Simulation summary

Q: What does r2SCAN meta-GGA give for TlCsF$_{3}$ (Fm$\bar{3}$m)?
A: The K$_{0}$ is 36 GPa.

Task: estimate the r2SCAN meta-GGA result for La2UO6 (C2/m).
Answer: K$_{0}$ 149 GPa

Task: estimate the r2SCAN+rVV10 result for Au$_{2}$TlKSe$_{4}$ (P4/m).
Answer: K$_{0}$ 31 GPa

Task: estimate the r2SCAN+rVV10 result for OsPtBa$_{2}$N$_{2}$ (P$\bar{3}$m1).
Answer: K$_{0}$ 70 GPa

Q: What does r2SCAN+rVV10 give for Mg$_{5}$Pb$_{2}$Se$_{7}$ (C2/m)?
A: The K$_{0}$ is 62 GPa.

Task: estimate the r2SCAN meta-GGA result for UHgO$_{4}$ (Cmmm).
Answer: K$_{0}$ 75 GPa

Q: What does r2SCAN+rVV10 give for K2F5 (C2/m)?
A: The K$_{0}$ is 21 GPa.

Q: What does r2SCAN+rVV10 give for CdPO$_{3}$ (R$\bar{3}$)?
A: The K$_{0}$ is 49 GPa.

Task: estimate the r2SCAN meta-GGA result for rubidium peroxide (P6$_{3}$/mmc) (spin-restricted).
Answer: K$_{0}$ 29 GPa

Task: estimate the r2SCAN meta-GGA result for K2PtS2 (Immm).
Answer: K$_{0}$ 40 GPa

Q: What does r2SCAN meta-GGA give for lithium barium phosphate (P31c)?
A: The K$_{0}$ is 73 GPa.

Task: estimate the r2SCAN+rVV10 result for Zn$_{2}$CdF$_{6}$ (R$\bar{3}$).
Answer: K$_{0}$ 46 GPa